Calculated properties

When CoSiSr (space group P4/nmm) is calculated with rev-vdW-DF2, the electronic DOS in a window of about ±0.2 eV centered on the Fermi energy is 0.573 states/eV per atom.